First-principles data

We ran r²SCAN on YIrAl (space group Pbcm, no. 57) and found that its perceptual lightness L* is 77, its redness (a*) is -1, its CIE b* is 4 and its chroma C* is 4.

We ran r²SCAN on ScTi2AlN (space group P4/mmm, no. 123) and found that its perceptual lightness L* is 76, its redness (a*) is 1, its CIE b* is -6 and its chroma C* is 6.

We ran r²SCAN on La4IrSn3 (space group Pmm2, no. 25) and found that its perceptual lightness L* is 72, its redness (a*) is 2, its CIE b* is -1 and its chroma C* is 2.

When Tm2Ni3B6 (space group Cmmm, no. 65) is calculated with r²SCAN, the perceptual lightness L* is 78, the redness (a*) is 4, the CIE b* is 5 and the chroma C* is 6.

When Y4CuS2 (space group Cmcm) is calculated with r²SCAN, the perceptual lightness L* is 67, the redness (a*) is 1, the CIE b* is 5 and the chroma C* is 5.

When Sc6CP2S3 (space group C2/m, no. 12) is calculated with r²SCAN, the perceptual lightness L* is 63, the redness (a*) is -5, the CIE b* is -4 and the chroma C* is 6.

We ran r²SCAN on Ni6In2C (space group Fm-3m) and found that its perceptual lightness L* is 75, its redness (a*) is -2, its CIE b* is 11 and its chroma C* is 11.

We ran r²SCAN on ScNi2Ir (space group P4/mmm, no. 123) and found that its perceptual lightness L* is 82, its redness (a*) is -3, its CIE b* is 1 and its chroma C* is 3.

We ran r²SCAN on Ba4MgZn (space group P4/mmm, no. 123) and found that its perceptual lightness L* is 75, its redness (a*) is 4, its CIE b* is 6 and its chroma C* is 7.

When RbOsIrP2 (space group I-4m2, no. 119) is calculated with r²SCAN, the perceptual lightness L* is 68, the redness (a*) is 2, the CIE b* is -3 and the chroma C* is 4.

When Ag8Au2Zn (space group C2/m, no. 12) is calculated with r²SCAN, the perceptual lightness L* is 97, the redness (a*) is -4, the CIE b* is 12 and the chroma C* is 13.

We ran r2SCAN+rVV10 on Sr2CuAuSb2 (space group P-6m2) and found that its perceptual lightness L* is 77, its redness (a*) is -2, its CIE b* is 3 and its chroma C* is 4.

We ran r2SCAN+rVV10 on InBi2 (space group P21/m, no. 11) and found that its perceptual lightness L* is 85, its redness (a*) is -1, its CIE b* is 3 and its chroma C* is 3.

We ran r²SCAN on Ir5Zn2GaB2 (space group P4/mbm, no. 127) and found that its perceptual lightness L* is 72, its redness (a*) is 2, its CIE b* is 1 and its chroma C* is 3.

When Y2AuSi2 (space group P4/mbm, no. 127) is calculated with r²SCAN, the perceptual lightness L* is 75, the redness (a*) is -4, the CIE b* is 1 and the chroma C* is 4.

We ran r²SCAN on CuAgGa4 (space group P4/mmm, no. 123) and found that its perceptual lightness L* is 90, its redness (a*) is -2, its CIE b* is -3 and its chroma C* is 3.